Simulation summary

With harmonic transition-state theory on RPBE//rev-vdW-DF2, we obtain for SiI$_3$CH$_3$* → SiI$_2$CH$_3$* + I* on the Si-terminated Mo$_5$Si$_3$(110) surface (remark: DFT didn't follow the whole path; the reactant is unbound in this method, so this means little) a 200 °C forward rate constant, log10(k/s⁻¹) of 9.2, a 300 °C forward rate constant, log10(k/s⁻¹) of 9.8 and a 400 °C forward rate constant, log10(k/s⁻¹) of 10.3.
With harmonic transition-state theory on RPBE//rev-vdW-DF2, we obtain for the reaction (CH3)2NNH2* → N(CH3)2* + NH2* on Ru(0001) precovered with 1.3 dmpd per nm² (1.59 nm² cell, dmpd: 2,4-dimethylpentadienyl) (remark: may be too fast, as any rise to the separated fragments isn't counted) a 200 °C forward rate constant, log10(k/s⁻¹) of 8.7, a 300 °C forward rate constant, log10(k/s⁻¹) of 9.5 and a 400 °C forward rate constant, log10(k/s⁻¹) of 10.1.
Calculations on CNH* → CN* + H* on Si-terminated IrSi(011) (b < a < c) with 15.3 Si nm⁻² preadsorbed (surface cell area 1.57 nm²) with harmonic transition-state theory on RPBE//rev-vdW-DF2 (remark: the surface itself rearranges; an adsorbed state may be short-lived; the barrier may be far too high, as the path may not begin at the reactant's lowest pose; the layer is metastable) yield a 200 °C forward rate constant, log10(k/s⁻¹) of 8.1, a 300 °C forward rate constant, log10(k/s⁻¹) of 9.2 and a 400 °C forward rate constant, log10(k/s⁻¹) of 10.0.
Calculations on the decomposition of AlI$_3$* to AlI$_2$* + I* over Al/Ir-terminated IrAl(110) in the presence of preadsorbed atomic chlorine (7.8 atoms/nm²) (surface cell area 1.02 nm²) with harmonic transition-state theory on RPBE//rev-vdW-DF2 (remark: the layer rearranges into a higher form than its reference, and a lower one may exist; the barrier may be too high, as the path starts above the reactants' lowest state; the saddle is mainly another motion than the bond's breaking; may be too fast, as any rise to the separated fragments isn't counted; the reactant is unbound in this method, so this means little) yield a 200 °C forward rate constant, log10(k/s⁻¹) of 6.5, a 300 °C forward rate constant, log10(k/s⁻¹) of 7.5 and a 400 °C forward rate constant, log10(k/s⁻¹) of 8.3.
With harmonic transition-state theory on rev-vdW-DF2, we obtain for the reaction Mo(N(CH3)2)4* → Mo(N(CH3)2)3* + N(CH3)2* on Mo(110) precovered with 5.7 CH3 per nm² (surface cell area 1.75 nm²) (remark: this method missed its lab check on clean surfaces' barriers; may be too fast, as any rise to the separated fragments isn't counted) a 200 °C forward rate constant, log10(k/s⁻¹) of 7.1, a 300 °C forward rate constant, log10(k/s⁻¹) of 8.0 and a 400 °C forward rate constant, log10(k/s⁻¹) of 8.7.
Calculations on the reaction AlH3(N(CH3)3)* → AlH2(N(CH3)3)* + H* on Ir(111) precovered with 2.5 Me-amd per nm² (1.61 nm² cell, Me-amd: N,N'-dimethylacetamidinate) with harmonic transition-state theory on r²SCAN+rVV10//rev-vdW-DF2 (remark: the same calculation in rev-vdW-DF2 missed its lab check on clean surfaces' barriers; it may split as it lands; may be too fast, as any rise to the separated fragments isn't counted) yield a 200 °C forward rate constant, log10(k/s⁻¹) of 10.9, a 300 °C forward rate constant, log10(k/s⁻¹) of 11.3 and a 400 °C forward rate constant, log10(k/s⁻¹) of 11.7.
With harmonic transition-state theory on RPBE//rev-vdW-DF2, we obtain for the Si$_2$H$_6$* → 2SiH$_3$* step on Si-terminated NbSi$_2$(10$\bar{1}$2) + 9.1 Cl/nm² (surface cell area 1.53 nm²) (remark: the surface itself rearranges; the layer rearranges into a lower form than its reference; an adsorbed state may be short-lived; it may split as it lands; the layer has a lower arrangement that the search missed; counts from the reactant's rearranged layer; the top may be too high, as its layer is in a higher form than the reactant's; the search may have missed a lower arrangement of the layer; may include a further rebuilding of the surface; getting through the layer probably has a higher barrier; only an estimate, as no saddle converged; the reactant is unbound in this method, so this means little) a 200 °C forward rate constant, log10(k/s⁻¹) of -17.2, a 300 °C forward rate constant, log10(k/s⁻¹) of -12.5 and a 400 °C forward rate constant, log10(k/s⁻¹) of -9.2.
Calculations on ZrI$_3$(ads) → ZrI$_2$(ads) + I(ads) on Al-terminated D023-ZrAl$_3$(110) with harmonic transition-state theory on rev-vdW-DF2 (remark: this method missed its lab check on barriers) yield a 200 °C forward rate constant, log10(k/s⁻¹) of 10.1, a 300 °C forward rate constant, log10(k/s⁻¹) of 10.4, a 400 °C forward rate constant, log10(k/s⁻¹) of 10.7 and a log10 k$_b$ (s⁻¹ per site, unit coverages) at 300 °C of 7.9.
With harmonic transition-state theory on RPBE//rev-vdW-DF2, we obtain for the SiHCl$_3$* → SiCl$_3$* + H* step on RhSi(011) with Si termination, MnP prototype, axes b < a < c, and 10.1 F per nm² preadsorbed (surface cell area 1.58 nm²) (remark: the surface itself rearranges; the layer rearranges into a lower form than its reference; the layer has a lower arrangement that the search missed; counts from the reactant's rearranged layer; the top may be too high, as its layer is in a higher form than the reactant's; may include a further rebuilding of the surface; may be too fast, as any rise to the separated fragments isn't counted; the reactant is unbound in this method, so this means little) a 200 °C forward rate constant, log10(k/s⁻¹) of 0.1, a 300 °C forward rate constant, log10(k/s⁻¹) of 2.1 and a 400 °C forward rate constant, log10(k/s⁻¹) of 3.6.
Calculations on the reaction Ru(chd)(CO)3* → Ru(chd)(CO)2* + CO* on Al-terminated RuAl(100) precovered with 6.2 CH3 per nm² (1.61 nm² cell, chd: 1,3-cyclohexadiene) with harmonic transition-state theory on RPBE//rev-vdW-DF2 (remark: may be too fast, as any rise to the separated fragments isn't counted; the reactant is unbound in this method, so this means little) yield a 200 °C forward rate constant, log10(k/s⁻¹) of -30.2, a 300 °C forward rate constant, log10(k/s⁻¹) of -23.2 and a 400 °C forward rate constant, log10(k/s⁻¹) of -18.2.
With harmonic transition-state theory on optB88-vdW//rev-vdW-DF2, we obtain for the surface reaction CF(a) → C(a) + F(a) on the Rh(100) facet (remark: the same calculation in rev-vdW-DF2 missed its lab check on barriers) a 200 °C forward rate constant, log10(k/s⁻¹) of 3.4, a 300 °C forward rate constant, log10(k/s⁻¹) of 5.2, a 400 °C forward rate constant, log10(k/s⁻¹) of 6.4 and a log10 k$_b$ (s⁻¹ per site, unit coverages) at 300 °C of 1.0.
With harmonic transition-state theory on optB88-vdW//rev-vdW-DF2, we obtain for the adsorbed-state dissociation Ti(CH$_3$C(CH$_3$)O)* → Ti* + CH$_3$C(CH$_3$)O* on Ti$_5$Si$_3$(0001) terminated by both Si and Ti (remark: the same calculation in rev-vdW-DF2 missed its lab check on barriers) a 200 °C forward rate constant, log10(k/s⁻¹) of 6.3, a 300 °C forward rate constant, log10(k/s⁻¹) of 7.4 and a 400 °C forward rate constant, log10(k/s⁻¹) of 8.1.
With harmonic transition-state theory on RPBE//rev-vdW-DF2, we obtain for the reaction Al(CH3)ClI* → Al(CH3)I* + Cl* on Al/Cu-terminated θ-CuAl2(101) a 200 °C forward rate constant, log10(k/s⁻¹) of 12.3, a 300 °C forward rate constant, log10(k/s⁻¹) of 12.4, a 400 °C forward rate constant, log10(k/s⁻¹) of 12.4, a log10 k$_b$ (s⁻¹ per site, unit coverages) at 300 °C of 12.1 and a common logarithm of the reaction probability per molecule striking the surface from the gas at 300 °C of -0.1.
With harmonic transition-state theory on optB88-vdW//rev-vdW-DF2, we obtain for CHCHCH(ads) → C$_2$H$_2$(ads) + CH(ads) on mixed-terminated (Co/Si) CoSi$_2$(110) (remark: the same calculation in rev-vdW-DF2 missed its lab check on barriers; the barrier may be too low, as DFT didn't follow the whole path; a much lower path may exist) a 200 °C forward rate constant, log10(k/s⁻¹) of -8.8, a 300 °C forward rate constant, log10(k/s⁻¹) of -4.9, a 400 °C forward rate constant, log10(k/s⁻¹) of -2.1 and a log10 k$_b$ (s⁻¹ per site, unit coverages) at 300 °C of 1.5.
Calculations on the reaction Hf(HN(CH3)2)(N(CH3)2)2Cp(NH)* → Hf(N(CH3)2)2Cp(NH)* + HN(CH3)2* on Hf/N-terminated HfN(100) with harmonic transition-state theory on RPBE//rev-vdW-DF2 (remark: the barrier may be far too high, as the path may not begin at the reactant's lowest pose; no saddle, as the path falls straight to the products) yield a 200 °C forward rate constant, log10(k/s⁻¹) of 2.4, a 300 °C forward rate constant, log10(k/s⁻¹) of 4.1, a 400 °C forward rate constant, log10(k/s⁻¹) of 5.3 and a log10 k$_b$ (s⁻¹ per site, unit coverages) at 300 °C of -1.9.
With harmonic transition-state theory on RPBE//rev-vdW-DF2, we obtain for the reaction Al(C2H5)3* + NiCl2* → Al(C2H5)3Cl* + NiCl* on Al-terminated NiAl(100) (remark: close to its periodic image, so may depend on the cell's size; the barrier may be far too high, as the path may not begin at the reactant's lowest pose; only an estimate, as no saddle converged) a log10 of the site-normalized forward rate constant in s⁻¹ at unit coverages, 200 °C of 5.5, a log10 of the site-normalized forward rate constant in s⁻¹ at unit coverages, 300 °C of 6.7, a log10 of the site-normalized forward rate constant in s⁻¹ at unit coverages, 400 °C of 7.5 and a log10 k$_b$ (s⁻¹ per site, unit coverages) at 300 °C of 4.2.
Calculations on the dissociation of MoCl$_4$* into MoCl$_3$* and Cl* on the Si-terminated Mo$_3$Si(110) surface precovered with 8.9 Si atoms/nm² (surface cell area 1.35 nm²) with harmonic transition-state theory on rev-vdW-DF2 (remark: this method missed its lab check on clean surfaces' barriers; no saddle was found on the path; may be too fast, as any rise to the separated fragments isn't counted) yield a 200 °C forward rate constant, log10(k/s⁻¹) of 13.0, a 300 °C forward rate constant, log10(k/s⁻¹) of 13.1, a 400 °C forward rate constant, log10(k/s⁻¹) of 13.1 and a common logarithm of the reaction probability per molecule striking the surface from the gas at 300 °C of 0.0.
With harmonic transition-state theory on rev-vdW-DF2, we obtain for the dissociation of SiH$_3$CH$_3$* into CH$_3$* and SiH$_3$* on the Ni/Si-terminated NiSi(111) surface precovered with 2.6 Si atoms per nm² (surface cell area 1.16 nm²) (remark: this method missed its lab check on clean surfaces' barriers) a 200 °C forward rate constant, log10(k/s⁻¹) of -4.3, a 300 °C forward rate constant, log10(k/s⁻¹) of -1.9, a 400 °C forward rate constant, log10(k/s⁻¹) of -0.1, a log10 k$_b$ (s⁻¹ per site, unit coverages) at 300 °C of -8.1 and a common logarithm of the reaction probability per molecule striking the surface from the gas at 300 °C of -13.9.
With harmonic transition-state theory on r²SCAN+rVV10//rev-vdW-DF2, we obtain for *Si$_3$H$_8$ + *Br → *SiH$_3$SiH$_2$SiH$_2$ + *HBr on MoSi$_2$(10$\bar{1}$1) (hexagonal, Si-terminated) (remark: the same calculation in rev-vdW-DF2 missed its lab check on barriers; the surface itself rearranges) a log10 of the site-normalized forward rate constant in s⁻¹ at unit coverages, 200 °C of -7.8, a log10 of the site-normalized forward rate constant in s⁻¹ at unit coverages, 300 °C of -4.3 and a log10 of the site-normalized forward rate constant in s⁻¹ at unit coverages, 400 °C of -1.8.
With harmonic transition-state theory on r²SCAN+rVV10//rev-vdW-DF2, we obtain for the bond scission of adsorbed PF$_2$O that gives PFO* and F* on platinum (111) (remark: the same calculation in rev-vdW-DF2 missed its lab check on barriers) a 200 °C forward rate constant, log10(k/s⁻¹) of -4.6, a 300 °C forward rate constant, log10(k/s⁻¹) of -1.6, a 400 °C forward rate constant, log10(k/s⁻¹) of 0.6 and a log10 k$_b$ (s⁻¹ per site, unit coverages) at 300 °C of 6.7.
With harmonic transition-state theory on rev-vdW-DF2, we obtain for the cyclo[CH$_2$CH$_2$CH$_2$CHCH](a) → cyclo[CH$_2$CH$_2$CHCHCH](a) + H(a) step on a Ni$_2$Al$_3$(10$\bar{1}$1) slab with Al termination (remark: this method missed its lab check on barriers) a 200 °C forward rate constant, log10(k/s⁻¹) of 4.0, a 300 °C forward rate constant, log10(k/s⁻¹) of 5.6, a 400 °C forward rate constant, log10(k/s⁻¹) of 6.7, a log10 k$_b$ (s⁻¹ per site, unit coverages) at 300 °C of 4.4 and a common logarithm of the reaction probability per molecule striking the surface from the gas at 300 °C of 0.0.
Calculations on the reaction Ti(CH3)2Cp2* → Ti(CH2)(CH3)Cp2* + H* on Si-terminated C54-TiSi2(111) precovered with 8.8 Si per nm² (surface cell area 1.82 nm²) with harmonic transition-state theory on RPBE//rev-vdW-DF2 (remark: a pose with a barely broken bond is lower; an adsorbed state may be short-lived; the search may have missed a lower arrangement of the layer; only an estimate, as no saddle converged; may be too fast, as any rise to the separated fragments isn't counted; the reactant is unbound in this method, so this means little) yield a 200 °C forward rate constant, log10(k/s⁻¹) of 4.5, a 300 °C forward rate constant, log10(k/s⁻¹) of 5.7 and a 400 °C forward rate constant, log10(k/s⁻¹) of 6.6.
Calculations on the conversion of Al(N(CH$_3$)$_2$)3 and Ti(CH$_3$)Cl$_3$ into Al(N(CH$_3$)$_2$)3Cl and Ti(CH$_3$)Cl$_2$ (all adsorbed) on the aluminum-terminated (110) face of Al$_3$Ti with harmonic transition-state theory on RPBE//rev-vdW-DF2 yield a log10 of the site-normalized forward rate constant in s⁻¹ at unit coverages, 200 °C of -0.9, a log10 of the site-normalized forward rate constant in s⁻¹ at unit coverages, 300 °C of 1.6, a log10 of the site-normalized forward rate constant in s⁻¹ at unit coverages, 400 °C of 3.4 and a log10 k$_b$ (s⁻¹ per site, unit coverages) at 300 °C of 7.6.
Calculations on the reaction Co(tmeda)Cl2* → CoCl2* + tmeda* on Co/Si-terminated CoSi(100) precovered with 5.1 CH3 per nm² (1.56 nm² cell, tmeda: tetramethylethylenediamine) with harmonic transition-state theory on rev-vdW-DF2 (remark: this method missed its lab check on clean surfaces' barriers; no saddle was found on the path; may be too fast, as any rise to the separated fragments isn't counted) yield a 200 °C forward rate constant, log10(k/s⁻¹) of 11.1, a 300 °C forward rate constant, log10(k/s⁻¹) of 11.7, a 400 °C forward rate constant, log10(k/s⁻¹) of 12.2 and a log10 of the reactive uptake coefficient at 300 °C, excluding site blocking by the layer of 0.0.
With harmonic transition-state theory on optB88-vdW//rev-vdW-DF2, we obtain for W(C$_2$H$_4$)Cl$_5$* → WCl$_5$* + C$_2$H$_4$* on W(110) (remark: the same calculation in rev-vdW-DF2 missed its lab check on barriers; the path may rise further; only an estimate, as no saddle converged) a 200 °C forward rate constant, log10(k/s⁻¹) of 12.1, a 300 °C forward rate constant, log10(k/s⁻¹) of 12.1, a 400 °C forward rate constant, log10(k/s⁻¹) of 12.1 and a log10 k$_b$ (s⁻¹ per site, unit coverages) at 300 °C of -16.7.
Calculations on Si$_3$H$_8$(ads) → SiH$_3$SiHSiH$_3$(ads) + H(ads) on Si-terminated tetragonal WSi$_2$(112), CH$_3$-precovered at 4.8 nm⁻² (surface cell area 1.24 nm²) with harmonic transition-state theory on rev-vdW-DF2 (remark: this method missed its lab check on clean surfaces' barriers; the barrier may be too high, as the path starts above the reactants' lowest state; the surface itself rearranges; the layer rearranges into a higher form than its reference, and a lower one may exist) yield a 200 °C forward rate constant, log10(k/s⁻¹) of -0.6, a 300 °C forward rate constant, log10(k/s⁻¹) of 1.7, a 400 °C forward rate constant, log10(k/s⁻¹) of 3.3 and a log10 of the reactive uptake coefficient at 300 °C, excluding site blocking by the layer of -12.4.
Calculations on the reaction SiH2Cl2* → SiH2Cl* + Cl* on Si-terminated PtSi(011) (axes b < a < c) precovered with 3.8 CH2CHCH2 per nm² (surface cell area 1.58 nm²) with harmonic transition-state theory on r²SCAN+rVV10//rev-vdW-DF2 (remark: the same calculation in rev-vdW-DF2 missed its lab check on clean surfaces' barriers; the barrier may be too high, as the path starts above the reactants' lowest state; the layer rearranges into a higher form than its reference, and a lower one may exist) yield a 200 °C forward rate constant, log10(k/s⁻¹) of -1.8, a 300 °C forward rate constant, log10(k/s⁻¹) of 0.5, a 400 °C forward rate constant, log10(k/s⁻¹) of 2.2, a log10 k$_b$ (s⁻¹ per site, unit coverages) at 300 °C of -4.3 and a log10 of the reactive uptake coefficient at 300 °C, excluding site blocking by the layer of -11.6.
Calculations on the reaction Al(C2H5)3* → Al(C2H5)2* + C2H5* on Al-terminated γ-TiAl(110) precovered with 7.3 Br per nm² (surface cell area 1.37 nm²) with harmonic transition-state theory on RPBE//rev-vdW-DF2 (remark: the surface itself rearranges; the layer has a lower arrangement that the search missed; the saddle has no imaginary mode on a rigid slab; may include a further rebuilding of the surface; the saddle is mainly another motion than the bond's breaking; may be too fast, as any rise to the separated fragments isn't counted) yield a 200 °C forward rate constant, log10(k/s⁻¹) of 8.7, a 300 °C forward rate constant, log10(k/s⁻¹) of 9.4 and a 400 °C forward rate constant, log10(k/s⁻¹) of 9.8.
With harmonic transition-state theory on RPBE//rev-vdW-DF2, we obtain for the reaction Sc(Me-amd)3* → Sc(Me-amd)2* + Me-amd* on Al/Sc-terminated Al3Sc(111) precovered with 10.3 Sc per nm² (2.03 nm² cell, Me-amd: N,N'-dimethylacetamidinate) (remark: the surface itself rearranges; the program warned about an electronic state; may be too fast, as any rise to the separated fragments isn't counted) a 200 °C forward rate constant, log10(k/s⁻¹) of 8.7, a 300 °C forward rate constant, log10(k/s⁻¹) of 9.4, a 400 °C forward rate constant, log10(k/s⁻¹) of 10.0 and a common logarithm of the reaction probability per molecule striking the surface from the gas at 300 °C of 0.0.
With harmonic transition-state theory on rev-vdW-DF2, we obtain for the reaction AlH(Cp)* → AlH* + (Cp)* on Al/Cu-terminated η2-CuAl(001) (axes b < c < a) (remark: this method missed its lab check on barriers) a 200 °C forward rate constant, log10(k/s⁻¹) of 9.4, a 300 °C forward rate constant, log10(k/s⁻¹) of 9.9, a 400 °C forward rate constant, log10(k/s⁻¹) of 10.2 and a log10 k$_b$ (s⁻¹ per site, unit coverages) at 300 °C of 7.2.